DFT results

DFT (PBE) gives tetragonal CsAcOs4P4 (#123) a density of 9.69 g/cm³, a signed distance to the hull of all other phases (positive above) of -9 meV/atom, a cohesive energy (E_coh) of 5.77 eV/atom and a DOS(E_F) of 0.40 per eV per atom.
VASP (PBEsol) gives ZnTe-based alloy (CdTe fraction: 5%, dopant: P, doping level: 10^19.85/cm³, growth temp.: 1000 °C, anion share: 0.4) a log₁₀(p/cm⁻³) of 19.85, a log₁₀ of the concentration of compensating charges in cm⁻³ of 14.97 and a chemical potential excess over saturation of -0.191 eV.
r²SCAN+rVV10 gives the (331) surface of WTc2Si (Fm-3m) an E_surf of 3.33 J m-2.
r2SCAN meta-GGA predicts that Mg6TlIn2 (P-62m) has a volume of 22.6 Å³ per atom.
PBEsol against the same mixture predicts that Pt5Si2 (I4/mcm) (compare: mixture) has a ΔE vs. competing-phase mixture (PBEsol) of 29 meV/atom.
r2SCAN meta-GGA gives rhombohedral NaLiAl2O4 (#166) a self-trapped hole (STH) binding energy of 0.80 eV and a STH level depth of 2.30 eV.
r2SCAN meta-GGA predicts that hexagonal Cs2Pt3CdTl4 (#191) has a volume of 39.4 Å³ per atom.
Our DFT code (LDA) predicts that Si(111) with an overlayer of F (remark: counted from the hydrogen-terminated face) has an induced surface stress of -0.375 N/m.
r2SCAN meta-GGA predicts that a neutral O vacancy in Tl-1201 (TlSr2CuO5) (P4/mmm) (O-rich) has a formation energy E_f of -0.19 eV.
r2SCAN meta-GGA gives trigonal Ba2Be4Al2O9 (#143) a density of 4.53 g/cm³ and a cohesive energy (E_coh) of 6.09 eV/atom.
r2SCAN meta-GGA predicts that trigonal DySiTe3 (#162) has a formation energy per atom of -0.80 eV/atom.
r2SCAN meta-GGA gives cubic Sc2TcCo (#225) a total magnetic moment per atom of 0.00 μB/atom.
r2SCAN meta-GGA predicts that monoclinic Ca4CdO5 (#12) has a density of 4.31 g/cm³, a signed distance to the hull of all other phases (positive above) of 0 meV/atom and a cohesive energy (E_coh) of 5.20 eV/atom.
r2SCAN meta-GGA predicts that Tb2Rh3Si5 (C2/c) has a density of 7.82 g/cm³, a signed distance to the hull of all other phases (positive above) of -29 meV/atom and a DOS(E_F) of 0.38 per eV per atom.
r2SCAN meta-GGA gives rhombohedral Nd2BeTiO6 (#148) a volume of 10.7 Å³ per atom.
r2SCAN meta-GGA predicts that tetragonal Er4Ni2CdSn (#140) (remark: 4f moments left out) has a largest site-resolved magnetic moment of 0.02 μ_B and a magnitude of the spin polarization at the Fermi level of 13 %.